DFT results

Q: What does rev-vdW-DF2 give for Mg(EtCp)2 adsorbed on bare Cu(111) (coverage 0.67 per nm², intact) (remark: at best metastable, as a reacted form is lower in r2SCAN+rVV10)?
A: The shortest bond from adsorbate C to surface Cu is 2.44 Å.

Q: What does transition-state theory on PBE0-D3(BJ) give for the gas-phase reaction Hf(NMe2)3(NiPr2) → HfH(NMe2)3 + iPrN=CMe2 (remark: not checked against measurements; the saddle lies below the separated products)?
A: The log10 of the high-pressure rate constant in s⁻¹ (200 °C) is -5.2, the log10 of the high-pressure rate constant in s⁻¹ (300 °C) is -2.0 and the log10 of the high-pressure rate constant in s⁻¹ (400 °C) is 0.2.

Q: What does r2SCAN+rVV10 give for OH on an outer site of N in free-standing monolayer MoSi2N4?
A: The most stable charge with Fermi level in mid gap is 0.00 e.

Task: estimate the r²SCAN result for an O atom (bonded to 2 In, 1 Ga and 1 Zn; 2.92 Å from the defect) at interstitial H (charge -1; as H on metal; nearest metals Zn at 1.8 Å, In at 1.9 Å, Zn at 2.4 Å, In at 3.3 Å and Zn at 3.4 Å) in amorphous In-Ga-Zn oxide (In:Ga:Zn = 2:1:2) (remark: not checked against measurements; a learned potential made the glass; usually not the lowest form at this charge; without the cell's charged background, about 0.2 eV higher per unit of positive charge; with the core hole its sign may differ).
Answer: initial-state O 1s binding-energy shift (relative to its element's mean in the defect-free film) -0.29 eV and initial-state O 1s binding-energy shift (relative to the same atom without the defect) -0.24 eV

Q: What does optB88-vdW//rev-vdW-DF2 give for decomposition of adsorbed CH₃CCH₂ to adsorbed CH₃ and adsorbed CH₂C on N/Ti-terminated TiN(100) (remark: the same calculation in rev-vdW-DF2 missed its lab check)?
A: The activation barrier from the adsorbed reactant is 1.54 eV.

Task: estimate the HSE result for the vacancy-P pair (V_Si–P_Si) in alpha-quartz SiO₂ in P3₂21, trigonal (charge 0, spin 1/2, about C1 symmetry, nucleus: Si with 4 O at 1.60 to 1.69 Å, 2.44 Å from the atom with the most spin) (remark: the isotropic part lacks core polarization).
Answer: principal ²⁹Si hyperfine value (smallest in size) 8.18 MHz, principal ²⁹Si hyperfine value (middle in size) 9.41 MHz and principal ²⁹Si hyperfine value (largest in size) 11.0 MHz

Q: What does r²SCAN give for wurtzite GaN with 16.7% Lu on the cation sublattice (stress-free, one quasi-random Ga40Lu8N48 cell, uniform polarization reversal through the layered hexagonal structure) (remark: the same calculation in r2SCAN+rVV10 missed its lab check; real films switch at far lower fields)?
A: The intrinsic coercive field from the path's steepest slope (forward) is 31.3 MV/cm and the intrinsic coercive field from the path's steepest slope (backward) is 31.1 MV/cm.

Q: What does r²SCAN give for Cl at the Σ3 (112)[1-10] symmetric tilt grain boundary in fcc Rh (one solute atom per 0.71 nm²) (remark: only its sign was checked against measurements)?
A: The Rice-Wang change in the work of separation per solute atom (negative if embrittling) (solute left where the cleavage finds it) is -2.60 eV and the change in the work of separation per area (solute left where the cleavage finds it) is -0.59 J/m².

Task: estimate the ωB97X-D3(BJ) result for gaseous Ir(NH2)3 (name: triamidoiridium).
Answer: zero-point energy 2.172 eV

Q: What does transition-state theory on RPBE//r2SCAN+rVV10 give for the reaction PH2* → PH* + H* (decomposition of an adsorbed fragment; the group's H moves to a surface C atom that is two bonds from its site) at two neighbouring atoms of a step's edge (C-PH2 and bare C) on otherwise H-terminated 4H-SiC(0001) with bilayer steps (2.62 nm² cell) (remark: r2SCAN+rVV10 missed its lab check on barriers)?
A: The log10 of the rate constant of crossing the barrier in s⁻¹ (from the start of the path, 1100 °C) is 11.4, the log10 of the rate constant of crossing the barrier in s⁻¹ (from the start of the path, 1350 °C) is 11.6 and the log10 of the rate constant of crossing the barrier in s⁻¹ (from the start of the path, 1600 °C) is 11.8.

Q: What does B2GP-PLYP-D3(BJ)//ωB97X-D3(BJ) give for the gas-phase dissociation TiCl2(OEt) → TiCl(OEt) + Cl (remark: not checked against measurements)?
A: The bond dissociation energy at 0 K is 4.73 eV.

Q: What does LAK on r2SCAN geometries give for a Zn atom (bonded to 5 O; to 4 O without the defect; 2.77 Å from the defect) at interstitial H (charge -1; as a hydroxyl; nearest metals In at 2.5 Å, In at 2.5 Å, In at 2.7 Å, Zn at 2.8 Å and Zn at 2.8 Å) in melt-quenched amorphous InGaZnO₄ (quench rate 3 K/ps) (remark: such values missed their lab check; a learned potential made the glass; it may ionize in a larger cell; metals trap two of the electrons, and in HSE06 such forms are almost never as stable as charge +1; includes a lasting rearrangement of the glass)?
A: The quadrupole coupling C_Q of ⁶⁷Zn is -18.4 MHz.

Task: estimate the PW6B95-D3(BJ)//ωB97X-D3(BJ) result for the reactant complex of the gas-phase reaction Al(CH3CH(CH3)O)(CH3)2 + Si(OH)(CH3)(OSiH3)2 → Al(OSi(CH3)(OSiH3)2)(CH3CH(CH3)O)(CH3) + CH4 (singlet; second reactant: a molecular model of a silanol beside a methyl; surface modeled: a low-k organosilicate) (remark: not checked against measurements).
Answer: enthalpy at 298 K relative to the separated reactants -103.5 kJ/mol

Q: What does r2SCAN+rVV10 give for CF₂ adsorbed at the bare (110) facet of NiAl (coverage 1.08 per nm², intact) (remark: at best metastable, as a reacted form is lower in r2SCAN+rVV10)?
A: The net Bader charge on the adsorbate is -0.25 e and the work function change on adsorption is -0.12 eV.

Q: What does PBEsol ΔSCF on r2SCAN geometries give for N on O's site next to a vacancy of O in HfZrO4 in Pc (polar orthorhombic phase, Hf and Zr in alternate (001) planes, charge +1, on the O site with 2 Hf at 2.04 to 2.13 Å and 1 Zr at 2.17 Å and the O site with 2 Hf at 2.13 to 2.25 Å and 2 Zr at 2.13 to 2.26 Å, atom: N with 2 Hf at 2.06 to 2.26 Å, 2 Zr at 2.13 to 2.23 Å and 3 O at 2.59 to 2.67 Å, part of the defect) (remark: such values missed their lab check)?
A: The core-level N 1s binding-energy shift (relative to N on O's site at charge -1) is 0.64 eV.

Task: estimate the transition-state theory on rev-vdW-DF2//r2SCAN+rVV10 result for (cyclopentadienyl)tris(dimethylamido)hafnium adsorbed on a full inhibitor layer of hexafluoroacetylacetone (enol) (bound by Hhfac + OH* → C5HO2F6* + H2O; 2.5 per nm²), less one molecule per cell, on a-HfO₂ (6.7 OH/nm²) (1.19 nm² cell, gas at 10 Pa) (remark: not checked against measurements; one patch of a glass that a learned potential made; the reference layer relaxed to a lower form; with estimated vibrations).
Answer: log10 of the equilibrium fractional coverage by the intact molecule, ignoring reactions (250 °C) -8.3

Q: What does r2SCAN+rVV10//rev-vdW-DF2 give for the reaction NH* → H* + N* on Si-terminated Mo5Si3(110) (remark: the same calculation in rev-vdW-DF2 missed its lab check)?
A: The activation barrier from the adsorbed reactant is 1.63 eV.

Q: What does HSE give for interstitial As in 3R-MoS2 in R3m (remark: a lower state may be missing; a further charge may be stable; this method missed its lab check)?
A: The lowest stable charge is -1 e.

Task: estimate the PBEsol (partly with r2SCAN force constants) + T-matrix and Boltzmann transport result for H substituting for P (H_P) in B3 AlP (charge +2, H relaxed off the site, no free-carrier scattering) (remark: the same calculation in r2SCAN missed its lab check on dopants that give free carriers; the defect's scattering is probably a little low).
Answer: lattice thermal conductivity at 300 K (1e17 defects/cm³) 82.4 W/(m K), lattice thermal conductivity at 300 K (1e18 defects/cm³) 80.2 W/(m K), lattice thermal conductivity at 300 K (1e19 defects/cm³) 65.9 W/(m K), lattice thermal conductivity at 300 K (1e20 defects/cm³) 33.0 W/(m K) and lattice thermal conductivity at 300 K (1e21 defects/cm³) 11.2 W/(m K)

Q: What does PBEsol ΔSCF on r2SCAN+rVV10 geometries give for a C atom (bonded to 3 H and Si, and to Ta of the surface; one of 2 alike) of intact adsorbed SiMe3(NHSiMe3) on adsorbate-free cubic-phase TaN(100) with structural distortion (coverage 0.65 per nm²) (remark: not checked against measurements; the thin slab distorts; the surface is metastable, as it has a lower form; the slab is probably too thin, so it may be 0.4 eV off; at best metastable, as a reacted form is lower; the hole is probably overscreened in this small cell)?
A: The core-level C 1s binding-energy shift (relative to C bonded to 3 H and Si in gaseous SiMe3(NHSiMe3), after adding the adsorbate-free surface's work function) is -0.91 eV.

Task: estimate the RPBE//rev-vdW-DF2 result for cyclo[C(CHCH)CHCHCHCH]* + O* → cyclo[C(CHC)CHCHCHCH]* + OH* on Ni(111).
Answer: activation barrier from the separately adsorbed reactants 1.40 eV

Q: What does DD-PBE0 + transition-state theory with r2SCAN prefactors give for an O vacancy in amorphous Ga2O3 (180-atom sample no. 8) (remark: a learned potential made the glass; not checked against measurements)?
A: The log10 of the defect's diffusivity in cm²/s (at 100 °C, Fermi level at the conduction band minimum, with trapping at charge 0) is -54.9, the log10 of the defect's diffusivity in cm²/s (at 200 °C, Fermi level at the conduction band minimum, with trapping at charge 0) is -43.7, the log10 of the defect's diffusivity in cm²/s (at 300 °C, Fermi level at the conduction band minimum, with trapping at charge 0) is -36.4 and the log10 of the defect's diffusivity in cm²/s (at 400 °C, Fermi level at the conduction band minimum, with trapping at charge 0) is -31.3.

Q: What does r2SCAN ΔSCF on r2SCAN+rVV10 geometries give for an N atom (bonded to 2 C and Si) of intact adsorbed SiMe3(NEt2) on Ru(0001), with a quarter layer of O in hcp hollows (2×2) (coverage 0.99 per nm²) (remark: not checked against measurements; the hole is probably overscreened in this small cell)?
A: The core-level N 1s binding-energy shift (relative to N bonded to 2 C and Si in gaseous SiMe3(NEt2), after adding the adsorbate-free surface's work function) is -0.15 eV and the final-state (screening) part of the N 1s shift (relative to N bonded to 2 C and Si in gaseous SiMe3(NEt2), after adding the adsorbate-free surface's work function) is -1.67 eV.

Q: What does RPBE give for interstitial N in Mo3Si in Pm-3n (remark: not checked against measurements)?
A: The formation energy relative to that of N's most stable site (extreme Mo-rich limit, where a native defect costs no energy) is 0.10 eV, the formation energy relative to that of N's most stable site (extreme Si-rich limit, where a native defect costs no energy) is 0.12 eV and the formation energy relative to that of N's most stable site (chemical potentials midway between their two extremes) is 0.00 eV.

Task: estimate the B3LYP-D4/C-PCM with no outer waters result for aqueous [NbO(O2)2(OH)]²⁻ (roughly pentagonal pyramidal, singlet, ligand bound by 4 O; ligand, in any protonation state: peroxide).
Answer: highest harmonic wavenumber 3803 cm-1

Q: What does PBE0-D3(BJ)//ωB97X-D3(BJ) give for the gas-phase ligand exchange Nb((CH3)3CN)(N(CH3)2)3 + SiH2Cl2 → Nb((CH3)3CN)(N(CH3)2)2Cl + SiH2ClN(CH3)2 (remark: not checked against measurements)?
A: The activation enthalpy at 298 K (from separated reactants, singlet path) is -2.4 kJ/mol.

Q: What does LDA on r2SCAN+rVV10 geometries give for a RuAl(110)/Pca2_1-HfO₂(001)/RuAl(110) heterostructure under short-circuit boundary conditions (8 cation planes thick, CsCl-type RuAl strained to fit the film, abrupt single-domain model, polarization counted from cubic fluorite) (remark: the same calculation in HSE06 missed its lab check)?
A: The electron barrier (interface that the polarization points away from) is 1.52 eV, the electron barrier (interface that the polarization points toward) is 1.93 eV, the hole barrier (interface that the polarization points away from) is 2.81 eV and the hole barrier (interface that the polarization points toward) is 2.40 eV.

Task: estimate the harmonic transition-state theory on r2SCAN+rVV10//rev-vdW-DF2 result for *CH₃CHC → *CH₂CHC + *H on theta-CuAl₂(001) (Al-terminated) (remark: the same calculation in rev-vdW-DF2 missed its lab check on barriers).
Answer: log10 of the forward rate constant in s⁻¹ (200 °C) 1.4, log10 of the forward rate constant in s⁻¹ (300 °C) 3.4, log10 of the forward rate constant in s⁻¹ (400 °C) 4.7 and log10 of the backward rate constant in s⁻¹ (300 °C, per site at unit coverages) 5.6

Task: estimate the r2SCAN ΔSCF on r2SCAN+rVV10 geometries result for a Cl atom (bonded to 3 Co of the surface) of reacted SiMe3Cl (split into C2H6Si (on Co), CH3 (on Co) and Cl (on Co)) on pristine cobalt (0001) substrate (coverage 1.19 per nm²) (remark: not checked against measurements; other products may be lower).
Answer: core-level Cl 2p3/2 binding-energy shift (relative to Cl bonded to Si in gaseous SiMe3Cl, after adding the adsorbate-free surface's work function) -1.57 eV, initial-state part of the Cl 2p3/2 shift (relative to Cl bonded to Si in gaseous SiMe3Cl, after adding the adsorbate-free surface's work function) 1.66 eV and final-state (screening) part of the Cl 2p3/2 shift (relative to Cl bonded to Si in gaseous SiMe3Cl, after adding the adsorbate-free surface's work function) -3.23 eV

Task: estimate the r2SCAN+rVV10 result for CF₂ adsorbed at the bare (100) facet of MgO (coverage 0.71 per nm², intact) (remark: not checked against measurements; at best metastable, as a reacted form is lower in r2SCAN+rVV10).
Answer: adsorption energy (negative if bound) -1.75 eV

Q: What does scalar-relativistic PBE0 give for an isolated system of one neutral scandium atom and one neutral silver atom (lowest electronic state found, relative to the separate atoms) (remark: not checked against measurements)?
A: The interaction energy (0.25 Å apart) is 10168.6 eV, the interaction energy (0.3 Å apart) is 6724.1 eV, the interaction energy (0.35 Å apart) is 4516.4 eV, the interaction energy (0.4 Å apart) is 3162.1 eV, the interaction energy (0.45 Å apart) is 2284.4 eV and the interaction energy (0.5 Å apart) is 1692.3 eV.

Q: What does B2GP-PLYP-D3(BJ)//ωB97X-D3(BJ) give for the unimolecular decomposition of GeHCl(g) to GeH(g) and Cl(g) (remark: not checked against measurements)?
A: The bond dissociation energy at 0 K is 4.00 eV.